Relaxed structures from a DFT study of these cases:
- F on N's site with added H near the interface of Si3N4 on the polar faces of GaN
- F on N's site near the interface of Si3N4 on the polar faces of GaN

They can include metastable forms and reference structures, such as a clean host or a free molecule. Learned potentials proposed many of the starting structures, and made any amorphous part.

A periodic cell (FGa75H21N145Si50), relaxed in r2SCAN:
292
Lattice="11.4786 0 0 -0.4415 11.4701 0 -0.2932 -0.2245 23.9293" pbc="T T T"
H 7.227 10.32 0.018
N 10.149 1.24 0.445
N 0.022 6.636 0.547
N 9.176 4.413 0.688
N 1.67 0.441 0.84
N 6.982 1.98 0.795
N 3.83 2.723 0.837
N 0.751 3.574 0.839
N 6.123 4.991 0.762
N 2.148 8.865 0.831
N 10.524 9.643 0.782
N 4.292 11.099 0.774
N 3.042 5.786 0.866
N 8.292 7.364 0.924
N 5.249 8.087 0.888
N 7.404 10.415 1.007
Ga 8.726 2.511 1.255
Ga 9.22 10.982 1.316
Ga 6.516 0.287 1.443
Ga 0.39 1.688 1.364
Ga 5.681 3.184 1.412
Ga 10.94 4.884 1.428
Ga 4.739 6.269 1.412
Ga 1.768 7.038 1.373
Ga 10.122 7.848 1.351
Ga 0.823 10.193 1.389
Ga 3.358 0.91 1.451
Ga 2.572 4.094 1.466
Ga 7.836 5.57 1.462
Ga 3.899 9.348 1.483
Ga 6.984 8.624 1.552
N 0.337 1.756 3.339
N 8.779 2.524 3.275
N 10.947 4.848 3.35
N 10.085 7.859 3.312
N 9.205 10.952 3.294
N 6.511 0.216 3.391
N 3.452 0.962 3.401
N 5.636 3.278 3.37
N 2.549 4.014 3.408
N 7.857 5.564 3.381
N 4.795 6.324 3.38
N 1.667 7.1 3.357
N 3.883 9.379 3.399
N 0.788 10.136 3.363
N 6.981 8.627 3.456
Ga 1.66 0.463 3.988
Ga 10.071 1.252 3.993
Ga 6.994 2.013 3.959
Ga 3.882 2.748 4.027
Ga 0.782 3.524 4.004
Ga 9.189 4.287 3.999
Ga 6.088 5.047 4.029
Ga 3.003 5.819 3.983
Ga -0.079 6.619 4.035
Ga 8.331 7.349 4.02
Ga 5.201 8.096 4.04
Ga 2.098 8.875 4.018
Ga 10.507 9.655 3.987
Ga 7.436 10.448 3.99
Ga 4.323 11.171 4.046
N 6.985 2.01 5.927
N 2.992 5.82 5.946
N 7.43 10.448 5.933
N 1.661 0.47 5.961
N 10.069 1.243 5.956
N 3.88 2.76 5.978
N 0.781 3.529 5.961
N 9.185 4.304 5.956
N 6.101 5.055 5.973
N -0.106 6.607 5.988
N 8.31 7.369 5.958
N 5.182 8.11 5.964
N 2.098 8.891 5.964
N 10.496 9.65 5.952
N 4.318 11.177 5.988
Ga 6.96 8.658 6.533
Ga 6.534 0.231 6.588
Ga 3.422 0.98 6.616
Ga 0.355 1.747 6.625
Ga 8.738 2.513 6.59
Ga 5.653 3.264 6.592
Ga 2.552 4.038 6.599
Ga 10.953 4.808 6.611
Ga 7.863 5.596 6.609
Ga 4.757 6.318 6.59
Ga 1.683 7.104 6.595
Ga 3.862 9.39 6.598
Ga 0.778 10.162 6.622
Ga 9.187 10.929 6.604
Ga 10.047 7.89 6.657
N 6.896 8.711 8.436
N 6.512 0.234 8.546
N 8.737 2.518 8.542
N 5.647 3.26 8.546
N 4.762 6.304 8.535
N 1.689 7.104 8.535
N 3.84 9.387 8.535
N 3.418 0.984 8.571
N 0.365 1.74 8.598
N 2.554 4.03 8.557
N 10.968 4.807 8.569
N 7.862 5.634 8.563
N 10.018 7.906 8.631
N 0.78 10.158 8.597
N 9.186 10.926 8.564
Ga 9.176 4.323 9.148
Ga 6.111 5.042 9.146
Ga 5.179 8.113 9.113
Ga 10.064 1.238 9.194
Ga 6.973 2 9.191
Ga 3.877 2.764 9.208
Ga 0.814 3.523 9.246
Ga 2.993 5.812 9.19
Ga -0.082 6.621 9.158
Ga 2.104 8.873 9.225
Ga 7.402 10.433 9.168
Ga 4.294 11.16 9.165
Ga 1.683 0.453 9.275
Ga 8.167 7.478 9.281
Ga 10.506 9.687 9.279
N 5.182 8.055 11.045
N 10.074 1.193 11.138
N 9.214 4.228 11.073
N 6.135 4.961 11.105
N 3.05 5.769 11.134
N 0.093 6.603 11.077
N 7.404 10.407 11.134
N 4.265 11.106 11.104
N 6.985 1.951 11.164
N 3.887 2.751 11.165
N 0.831 3.512 11.245
F 9.1 6.719 11.176
N 2.145 8.84 11.187
N 1.719 0.437 11.26
N 10.57 9.752 11.326
Ga 7.056 8.476 11.474
Ga 6.465 0.138 11.713
Ga 8.784 2.483 11.715
Ga 10.971 4.858 11.652
Ga 4.816 6.263 11.687
Ga 3.936 9.3 11.745
Ga 5.648 3.185 11.777
Ga 7.837 5.381 11.807
Ga 1.786 7.031 11.833
Ga 10.43 7.941 11.841
Ga 3.487 0.968 11.861
Ga 0.346 1.702 11.857
Ga 2.606 4.041 11.923
Ga 9.095 10.965 11.864
Ga 0.972 10.137 12.018
H 3.743 1.117 13.441
H 0.208 1.511 13.396
N 6.1 -0.007 13.549
N 7.03 8.235 13.472
N 8.966 2.926 13.565
N 10.825 5.179 13.596
N 8.116 5.742 13.649
N 5.033 6.094 13.583
N 10.052 7.799 13.66
N 4.087 8.682 13.732
N 2.958 4.272 13.799
N 1.441 7.117 13.751
N 9.032 -0.024 13.935
N 5.583 3.124 13.864
H 0.018 4.504 13.995
N 1.592 9.81 13.961
H 6.557 3.369 14.084
Si 9.193 4.541 14.104
Si 8.425 7.411 14.113
Si 5.54 7.609 14.143
H 4.299 9.618 14.113
Si 4.566 4.65 14.347
Si -0.168 6.8 14.297
H 0.467 2.633 14.467
Si 2.419 8.334 14.482
H 9.327 10.941 14.479
Si 5.607 1.321 14.582
Si 6.964 11.164 14.608
Si 8.85 1.692 14.726
N 0.57 3.376 15.165
N 7.265 1.36 15.281
Si 2.192 3.892 15.27
Si 0.915 10.583 15.258
N 1.536 0.79 15.51
N 10.69 10.623 15.681
N 3.385 2.725 15.846
N 9.228 4.305 15.768
N 8.488 7.85 15.829
N 4.667 0.445 15.908
N 10.112 1.814 15.922
N 5.722 7.645 15.866
N 6.607 10.159 15.915
N -0.365 6.764 16.031
N 4.722 4.824 16.079
Si 10.637 3.434 16.191
N 2.83 8.027 16.165
Si -0.086 0.782 16.287
Si 3.034 1.165 16.284
H 9.074 5.1 16.375
N 1.966 5.242 16.399
Si 7.06 8.575 16.43
Si 9.816 7.57 16.89
Si 4.407 7.913 16.878
N 1.312 10.008 16.898
Si 5.289 10.85 16.913
Si 4.553 3.333 16.977
H 6.437 2.05 17.061
Si 3.465 5.387 17.197
Si 0.519 5.73 17.17
Si -0.341 10.177 17.302
N 4.275 9.558 17.524
N -0.384 4.19 17.628
Si 2.538 9.147 17.603
N 5.712 2.353 17.716
H 6.822 6.028 17.832
N 2.599 1.347 17.928
N 10.315 8.898 17.937
N -0.126 0.296 18.009
N 9.406 6.421 18.083
N 4.093 6.69 18.09
N 7.102 8.753 18.144
N 6.867 0.108 18.167
N 3.511 3.995 18.193
H 2.051 0.608 18.343
H 8.756 2.124 18.648
N 0.617 6.734 18.598
Si 7.936 5.976 18.793
Si 2.68 2.727 18.935
Si 7.384 10.348 18.875
Si 5.926 1.265 19.148
N 9.655 2.189 19.119
Si 10.073 3.871 19.062
N 8.366 4.413 19.339
N 2.124 8.838 19.336
Si 10.375 0.669 19.421
Si 10.574 6.501 19.373
N 8.99 10.658 19.5
Si 10.119 9.282 19.641
Si 6.511 8.115 19.714
Si 4.291 6.269 19.82
N 4.984 -0.072 19.946
N 1.307 3.022 19.966
Si 1.617 7.26 19.95
N 3.821 2.295 20.118
N 10.934 4.968 20.082
N 5.439 4.892 20.164
N 7.507 6.85 20.242
N 2.58 5.854 20.272
N 9.906 7.759 20.317
N 4.904 7.916 20.269
N 6.648 9.745 20.311
N 6.409 2.463 20.369
Si 7.123 4.028 20.439
N 2.148 0.314 20.508
Si 1.132 4.647 20.618
N -0.018 9.879 20.59
Si 1.728 10.058 20.579
Si 3.783 0.736 20.792
Si 4.904 3.36 20.756
Si 4.788 9.73 20.8
N 10.994 0.928 21.139
Si 1.135 1.592 21.057
H -0.379 10.689 21.111
Si 8.699 7.364 21.47
H 0.173 8.228 21.524
N 0.712 7.363 21.568
N 3.145 9.873 21.673
Si 7.266 10.089 21.913
N 8.367 0.28 22.141
N 7.364 4.299 22.176
N 0.778 4.827 22.326
N 8.21 8.74 22.316
N 4.518 3.636 22.411
N 9.549 6.022 22.363
N 5.535 10.146 22.4
H 7.564 0.82 22.486
N 4.081 0.94 22.469
Si 9.803 1.258 22.502
N 1.675 2.299 22.54
N 10.12 3.033 22.52
H 5.496 6.121 22.557
Si -0.161 6.236 22.655
Si 8.968 4.395 22.841
Si 5.786 4.724 22.943
Si 3.428 2.406 23.046
Si 0.379 3.351 23.047
Si 4.054 10.828 22.955
H 1.905 8.634 23.738
H 10.158 9.4 23.69
H 7.947 7.291 23.842
H 4.994 7.913 23.797

A periodic cell (FGa75H21N145Si50, charge +1, net moment 1 μB), relaxed in r2SCAN:
292
Lattice="11.4786 0 0 -0.4415 11.4701 0 -0.2932 -0.2245 23.9293" pbc="T T T"
H 7.238 10.296 0.026
N 10.162 1.232 0.444
N 0.034 6.63 0.548
N 9.186 4.405 0.689
N 1.686 0.434 0.843
N 6.994 1.967 0.799
N 3.84 2.715 0.84
N 0.764 3.566 0.838
N 6.133 4.982 0.766
N 2.168 8.858 0.829
N 10.539 9.635 0.784
N 4.304 11.092 0.782
N 3.057 5.778 0.867
N 8.305 7.356 0.932
N 5.267 8.081 0.896
N 7.417 10.403 1.014
Ga 8.74 2.499 1.245
Ga 10.136 7.84 1.346
Ga 9.232 10.974 1.31
Ga 6.529 0.275 1.443
Ga 0.403 1.68 1.357
Ga 5.692 3.172 1.403
Ga 10.954 4.876 1.416
Ga 4.753 6.263 1.407
Ga 1.785 7.032 1.362
Ga 0.842 10.184 1.38
Ga 3.373 0.903 1.451
Ga 2.584 4.086 1.462
Ga 7.847 5.561 1.459
Ga 3.917 9.34 1.488
Ga 6.999 8.615 1.562
N 0.355 1.744 3.337
N 8.796 2.504 3.268
N 10.968 4.834 3.339
N 10.104 7.848 3.316
N 9.22 10.94 3.295
N 6.531 0.199 3.4
N 3.472 0.95 3.405
N 5.652 3.261 3.367
N 2.569 4.005 3.408
N 7.874 5.551 3.386
N 4.812 6.32 3.382
N 1.692 7.093 3.352
N 3.907 9.367 3.41
N 0.814 10.125 3.359
N 7.002 8.614 3.471
Ga 7.011 1.999 3.95
Ga 1.68 0.452 3.981
Ga 10.092 1.239 3.985
Ga 3.898 2.735 4.021
Ga 0.803 3.511 3.993
Ga 9.214 4.264 3.97
Ga 6.095 5.03 4.008
Ga 3.022 5.809 3.977
Ga -0.05 6.602 4.009
Ga 8.351 7.336 4.014
Ga 5.222 8.085 4.048
Ga 2.119 8.865 4.017
Ga 10.531 9.651 3.966
Ga 7.457 10.435 3.996
Ga 4.342 11.16 4.049
N 7.005 1.991 5.928
N 9.218 4.27 5.927
N 3.019 5.81 5.949
N 10.528 9.652 5.934
N 1.684 0.46 5.959
N 10.093 1.224 5.955
N 3.895 2.745 5.976
N 0.805 3.515 5.955
N 6.102 5.031 5.955
N -0.065 6.583 5.963
N 8.338 7.345 5.976
N 5.216 8.098 5.989
N 2.125 8.88 5.971
N 7.454 10.424 5.955
N 4.34 11.162 5.998
Ga 7.874 5.528 6.523
Ga 6.984 8.644 6.542
Ga 6.554 0.216 6.589
Ga 3.441 0.968 6.613
Ga 0.379 1.736 6.619
Ga 8.761 2.489 6.577
Ga 5.665 3.24 6.581
Ga 2.573 4.027 6.594
Ga 10.979 4.791 6.587
Ga 4.778 6.303 6.595
Ga 1.712 7.091 6.591
Ga 10.118 7.885 6.575
Ga 3.886 9.378 6.607
Ga 0.808 10.158 6.618
Ga 9.218 10.915 6.603
N 8.755 2.499 8.537
N 5.658 3.234 8.538
N 10.985 4.801 8.549
N 7.866 5.543 8.478
N 1.71 7.098 8.538
N 6.984 8.64 8.514
N 6.546 0.196 8.559
N 3.442 0.968 8.572
N 0.388 1.735 8.597
N 2.571 4.027 8.557
N 4.786 6.296 8.553
N 10.102 7.911 8.563
N 3.888 9.363 8.552
N 0.81 10.153 8.595
N 9.217 10.913 8.571
Ga 8.319 7.345 8.883
Ga 9.204 4.296 9.115
Ga 6.108 5.008 9.146
Ga 5.219 8.089 9.141
Ga 10.088 1.234 9.19
Ga 6.988 1.982 9.179
Ga 3.884 2.751 9.208
Ga 0.829 3.521 9.241
Ga 3.004 5.806 9.197
Ga -0.053 6.606 9.15
Ga 2.129 8.869 9.224
Ga 7.45 10.412 9.171
Ga 4.314 11.148 9.171
Ga 1.706 0.451 9.283
Ga 10.547 9.7 9.305
F 7.777 7.099 10.812
N 9.185 4.355 11.047
N 10.066 1.255 11.131
N 6.077 4.938 11.107
N 2.998 5.812 11.145
N -0.061 6.664 11.069
N 5.228 8.067 11.085
N 7.449 10.409 11.147
N 4.281 11.104 11.113
N 6.992 1.969 11.154
N 3.867 2.757 11.165
N 0.811 3.55 11.239
N 2.141 8.848 11.184
N 1.731 0.459 11.268
N 10.613 9.832 11.341
Ga 6.473 0.177 11.714
Ga 8.781 2.552 11.698
Ga 10.955 4.899 11.659
Ga 4.777 6.257 11.711
Ga 5.622 3.176 11.782
Ga 7.764 5.388 11.809
Ga 1.682 7.067 11.827
Ga 10.16 8.004 11.775
Ga 6.894 8.713 11.768
Ga 3.911 9.302 11.761
Ga 3.491 0.976 11.865
Ga 0.354 1.729 11.854
Ga 2.589 4.063 11.928
Ga 9.149 11.021 11.896
Ga 0.97 10.149 12.037
H 3.804 1.123 13.447
H 0.2 1.53 13.389
N 6.12 -0.024 13.544
N 8.952 2.964 13.547
N 10.819 5.207 13.593
N 8.128 5.788 13.61
N 5.037 6.083 13.597
N 7 8.252 13.574
N 1.427 7.129 13.748
N 10.043 7.842 13.665
N 4.078 8.673 13.748
N 2.953 4.273 13.799
N 9.04 -0.004 13.933
N 5.577 3.118 13.858
H 0.013 4.537 14.004
N 1.597 9.822 13.967
H 6.551 3.358 14.08
Si 9.192 4.575 14.094
Si 8.441 7.438 14.143
H 4.291 9.606 14.139
Si 5.499 7.588 14.205
Si -0.182 6.835 14.29
Si 4.559 4.633 14.359
H 0.454 2.653 14.46
Si 2.403 8.338 14.495
H 9.342 10.975 14.488
Si 5.586 1.308 14.57
Si 6.974 11.179 14.627
Si 8.841 1.722 14.714
N 0.557 3.398 15.154
N 7.258 1.374 15.267
Si 2.182 3.898 15.274
Si 0.906 10.596 15.259
N 1.525 0.804 15.503
N 10.679 10.637 15.677
N 3.379 2.729 15.843
N 9.215 4.331 15.755
N 4.66 0.441 15.9
N 10.102 1.834 15.907
N 5.708 7.641 15.906
N 8.48 7.849 15.851
N 6.603 10.163 15.921
N -0.371 6.778 16.028
N 4.72 4.822 16.084
Si 10.625 3.454 16.185
N 2.818 8.034 16.175
Si -0.098 0.798 16.285
Si 3.025 1.169 16.281
H 9.056 5.114 16.376
N 1.964 5.248 16.401
Si 7.053 8.58 16.45
Si 9.817 7.577 16.905
Si 4.389 7.918 16.91
N 1.299 10.021 16.897
Si 5.282 10.854 16.923
Si 4.548 3.33 16.983
H 6.434 2.051 17.066
Si 3.46 5.385 17.206
Si 0.515 5.741 17.169
Si -0.355 10.191 17.302
N 4.261 9.567 17.532
N 11.085 4.2 17.622
Si 2.521 9.161 17.611
N 5.703 2.347 17.718
H 6.821 6.035 17.84
N 2.598 1.345 17.927
N 10.31 8.909 17.941
N -0.139 0.31 18.003
N 9.405 6.425 18.09
N 4.081 6.687 18.103
N 6.862 0.11 18.171
N 3.506 3.991 18.196
N 7.098 8.758 18.156
H 2.058 0.602 18.344
N 0.615 6.74 18.597
H 8.737 2.133 18.683
Si 7.934 5.981 18.8
Si 2.68 2.722 18.939
Si 7.381 10.353 18.886
N 9.651 2.196 19.123
Si 10.069 3.876 19.063
Si 5.92 1.265 19.155
N 8.364 4.417 19.34
N 2.118 8.842 19.34
Si 10.37 0.677 19.424
Si 10.575 6.503 19.379
N 8.988 10.663 19.505
Si 10.118 9.288 19.649
Si 6.511 8.116 19.727
Si 4.288 6.267 19.832
N 4.985 -0.076 19.953
N 1.308 3.021 19.967
Si 1.615 7.261 19.951
N 3.827 2.289 20.117
N 10.937 4.969 20.082
N 5.438 4.892 20.169
N 2.576 5.852 20.276
N 7.507 6.852 20.252
N 9.906 7.763 20.321
N 4.903 7.915 20.276
N 6.649 9.746 20.321
N 6.411 2.464 20.371
Si 7.124 4.029 20.441
N 2.15 0.313 20.508
Si 1.135 4.646 20.619
N -0.02 9.882 20.598
Si 1.726 10.059 20.587
Si 3.784 0.731 20.798
Si 4.905 3.358 20.759
Si 4.788 9.728 20.808
N 10.996 0.929 21.138
Si 1.137 1.591 21.057
H -0.38 10.694 21.117
Si 8.702 7.365 21.477
H 0.173 8.228 21.527
N 0.713 7.364 21.568
N 3.144 9.871 21.68
Si 7.268 10.088 21.922
N 8.369 0.28 22.147
N 7.369 4.297 22.178
N 0.782 4.825 22.327
N 8.212 8.74 22.327
N 4.522 3.632 22.415
N 9.554 6.021 22.368
N 5.537 10.141 22.409
H 7.566 0.822 22.489
N 4.084 0.935 22.475
Si 9.808 1.255 22.499
N 1.68 2.295 22.54
N 10.125 3.03 22.522
H 5.499 6.119 22.565
Si -0.156 6.233 22.653
Si 8.974 4.392 22.84
Si 5.791 4.721 22.943
Si 3.432 2.401 23.047
Si 0.385 3.348 23.044
Si 4.056 10.823 22.961
H 1.933 8.631 23.736
H 10.172 9.392 23.691
H 5.016 7.915 23.806
H 7.956 7.288 23.85

A periodic cell (FGa75H21N145Si50), relaxed in r2SCAN:
292
Lattice="11.4786 0 0 -0.4415 11.4701 0 -0.2932 -0.2245 23.9293" pbc="T T T"
H 7.242 10.3 0.022
N 10.164 1.231 0.442
N 0.036 6.63 0.546
N 9.187 4.404 0.686
N 1.688 0.432 0.839
N 6.994 1.965 0.789
N 3.839 2.714 0.839
N 0.766 3.565 0.836
N 6.134 4.981 0.764
N 2.169 8.857 0.828
N 10.542 9.635 0.781
N 4.304 11.092 0.782
N 3.058 5.777 0.858
N 8.306 7.356 0.927
N 5.267 8.081 0.89
N 7.419 10.404 1.01
Ga 8.74 2.496 1.243
Ga 10.137 7.84 1.346
Ga 9.235 10.973 1.31
Ga 6.53 0.274 1.443
Ga 0.406 1.679 1.358
Ga 5.693 3.17 1.401
Ga 10.955 4.875 1.415
Ga 4.752 6.263 1.406
Ga 1.788 7.03 1.365
Ga 0.844 10.183 1.383
Ga 3.373 0.902 1.454
Ga 2.586 4.088 1.464
Ga 7.848 5.56 1.457
Ga 3.918 9.339 1.489
Ga 7 8.615 1.557
N 0.359 1.743 3.336
N 8.798 2.498 3.259
N 10.973 4.833 3.333
N 10.108 7.846 3.31
N 9.224 10.938 3.291
N 6.532 0.197 3.396
N 3.474 0.947 3.404
N 5.652 3.256 3.36
N 2.572 4.005 3.407
N 7.875 5.547 3.379
N 4.812 6.319 3.375
N 1.696 7.091 3.351
N 3.909 9.364 3.408
N 0.818 10.123 3.358
N 7.003 8.613 3.463
Ga 1.682 0.45 3.988
Ga 10.095 1.236 3.988
Ga 7.013 1.996 3.952
Ga 3.9 2.733 4.026
Ga 0.806 3.51 3.998
Ga 9.219 4.259 3.962
Ga 6.092 5.027 4.004
Ga 3.026 5.809 3.987
Ga -0.047 6.601 4.01
Ga 8.353 7.335 4.01
Ga 2.123 8.863 4.025
Ga 10.534 9.649 3.969
Ga 7.459 10.433 3.996
Ga 5.225 8.082 4.051
Ga 4.344 11.156 4.054
N 7.006 1.988 5.923
N 9.228 4.258 5.907
N 6.096 5.025 5.941
N 10.533 9.65 5.929
N 7.459 10.423 5.948
N 1.686 0.456 5.96
N 10.097 1.221 5.952
N 3.896 2.741 5.975
N 0.811 3.514 5.954
N 3.024 5.81 5.954
N -0.061 6.581 5.958
N 8.342 7.34 5.96
N 5.222 8.095 5.984
N 2.131 8.876 5.974
N 4.343 11.156 5.997
Ga 7.877 5.514 6.498
Ga 6.991 8.642 6.545
Ga 6.558 0.211 6.595
Ga 3.445 0.963 6.62
Ga 0.383 1.735 6.624
Ga 8.763 2.485 6.578
Ga 5.666 3.237 6.587
Ga 2.577 4.027 6.603
Ga 10.98 4.79 6.591
Ga 4.787 6.303 6.61
Ga 1.713 7.088 6.604
Ga 10.118 7.881 6.575
Ga 3.896 9.37 6.622
Ga 0.811 10.153 6.629
Ga 9.222 10.911 6.61
N 7.871 5.512 8.418
N 8.754 2.49 8.532
N 5.656 3.226 8.537
N 10.983 4.803 8.547
N 1.707 7.096 8.546
N 10.103 7.911 8.546
N 7.001 8.644 8.497
N 6.548 0.193 8.553
N 3.443 0.962 8.572
N 0.394 1.74 8.596
N 2.575 4.031 8.561
N 4.799 6.297 8.563
N 3.905 9.351 8.561
N 0.816 10.148 8.598
N 9.227 10.913 8.569
Ga 8.324 7.325 8.872
Ga 9.198 4.292 9.111
Ga 10.093 1.235 9.19
Ga 6.986 1.975 9.19
Ga 3.883 2.747 9.215
Ga 0.829 3.53 9.248
Ga 6.12 5 9.16
Ga 3.011 5.813 9.21
Ga -0.065 6.614 9.17
Ga 5.257 8.09 9.184
Ga 2.142 8.867 9.237
Ga 7.456 10.413 9.188
Ga 4.32 11.143 9.181
Ga 1.706 0.447 9.29
Ga 10.549 9.693 9.323
F 7.57 6.816 10.581
N 9.17 4.344 11.043
N 10.077 1.28 11.126
N 6.033 4.886 11.125
N -0.141 6.713 11.079
N 5.34 8.082 11.117
N 7.447 10.465 11.143
N 4.277 11.104 11.115
N 6.981 1.965 11.161
N 3.839 2.745 11.168
N 0.804 3.576 11.24
N 2.988 5.84 11.154
N 2.173 8.853 11.189
N 1.721 0.458 11.266
N 10.617 9.834 11.342
Ga 6.472 0.157 11.72
Ga 8.771 2.551 11.698
Ga 10.932 4.931 11.651
Ga 4.793 6.282 11.707
Ga 7.227 8.623 11.736
Ga 0.359 1.746 11.85
Ga 5.594 3.148 11.79
Ga 7.734 5.356 11.815
Ga 1.628 7.091 11.817
Ga 9.898 8.047 11.758
Ga 3.978 9.28 11.757
Ga 3.478 0.96 11.869
Ga 2.587 4.084 11.925
Ga 9.156 11.038 11.86
Ga 0.959 10.131 12.023
H 3.776 1.115 13.449
H 0.209 1.551 13.387
N 6.106 -0.016 13.553
N 8.944 2.965 13.552
N 10.807 5.216 13.591
N 8.115 5.789 13.61
N 5.041 6.095 13.601
N 7.001 8.285 13.615
N 1.419 7.133 13.748
N 10.031 7.856 13.682
N 2.956 4.28 13.801
N 4.074 8.677 13.753
N 9.033 0.006 13.933
N 5.568 3.114 13.87
H 0.009 4.552 13.992
N 1.592 9.825 13.969
H 6.546 3.353 14.073
Si 9.184 4.581 14.091
H 4.283 9.615 14.132
Si 8.432 7.447 14.152
Si 5.508 7.609 14.197
Si -0.198 6.856 14.277
Si 4.562 4.648 14.356
H 0.45 2.667 14.452
Si 2.4 8.34 14.486
H 9.334 10.977 14.475
Si 5.592 1.313 14.58
Si 6.968 11.17 14.621
Si 8.835 1.718 14.713
N 0.556 3.404 15.155
N 7.256 1.371 15.278
Si 2.182 3.904 15.271
Si 0.902 10.597 15.257
N 1.521 0.806 15.508
N 10.675 10.642 15.681
N 9.212 4.338 15.755
N 4.658 0.448 15.91
N 10.099 1.84 15.909
N 3.371 2.732 15.85
N 5.699 7.642 15.911
N 8.473 7.838 15.872
N 6.601 10.167 15.931
N -0.371 6.781 16.029
N 4.719 4.824 16.088
Si 10.622 3.46 16.179
N 2.811 8.039 16.178
Si -0.102 0.803 16.283
Si 3.021 1.171 16.283
H 9.06 5.127 16.37
N 1.964 5.249 16.405
Si 7.045 8.577 16.447
Si 9.818 7.577 16.906
Si 4.383 7.922 16.907
N 1.296 10.029 16.902
Si 5.279 10.855 16.923
Si 4.545 3.332 16.981
H 6.429 2.05 17.065
Si 3.46 5.387 17.206
Si 0.513 5.747 17.163
Si -0.358 10.195 17.302
N 4.257 9.571 17.539
N 11.082 4.202 17.622
Si 2.517 9.164 17.606
N 5.703 2.352 17.721
H 6.82 6.04 17.843
N 2.597 1.346 17.931
N 10.313 8.911 17.947
N -0.143 0.314 18.006
N 9.408 6.428 18.098
N 4.075 6.69 18.107
N 6.863 0.113 18.177
N 3.507 3.994 18.201
N 7.092 8.76 18.16
H 2.051 0.605 18.345
N 0.616 6.739 18.601
H 8.746 2.134 18.658
Si 7.935 5.986 18.801
Si 2.678 2.725 18.938
Si 7.38 10.352 18.885
N 9.646 2.199 19.128
Si 10.068 3.879 19.058
Si 5.922 1.267 19.154
N 8.361 4.419 19.34
N 2.116 8.844 19.342
Si 10.367 0.678 19.422
Si 10.576 6.504 19.382
N 8.986 10.664 19.51
Si 10.119 9.29 19.649
Si 6.509 8.119 19.725
Si 4.285 6.27 19.83
N 4.984 -0.072 19.955
N 1.304 3.022 19.967
Si 1.616 7.262 19.95
N 3.817 2.295 20.125
N 10.934 4.969 20.085
N 5.436 4.895 20.172
N 2.575 5.853 20.28
N 7.506 6.855 20.254
N 9.908 7.765 20.326
N 4.902 7.917 20.28
N 6.647 9.748 20.323
N 6.406 2.467 20.372
Si 7.121 4.031 20.44
N 2.149 0.313 20.511
Si 1.132 4.647 20.617
N -0.02 9.883 20.604
Si 1.725 10.058 20.587
Si 3.782 0.735 20.798
Si 4.902 3.361 20.758
Si 4.787 9.73 20.808
N 10.995 0.931 21.138
Si 1.136 1.592 21.055
H -0.38 10.697 21.119
Si 8.701 7.368 21.476
H 0.173 8.229 21.529
N 0.714 7.364 21.571
N 3.144 9.871 21.682
Si 7.266 10.091 21.921
N 8.369 0.282 22.148
N 7.369 4.298 22.178
N 0.781 4.826 22.327
N 8.211 8.742 22.327
N 4.521 3.633 22.416
N 9.553 6.023 22.368
N 5.536 10.143 22.41
H 7.568 0.822 22.498
N 4.083 0.935 22.475
Si 9.809 1.256 22.499
N 1.679 2.296 22.539
N 10.125 3.031 22.521
H 5.498 6.119 22.565
Si -0.156 6.234 22.653
Si 8.974 4.393 22.839
Si 5.791 4.721 22.942
Si 3.431 2.402 23.047
Si 0.385 3.348 23.044
Si 4.055 10.824 22.961
H 1.934 8.629 23.735
H 10.177 9.393 23.689
H 7.958 7.288 23.846
H 5.014 7.915 23.8
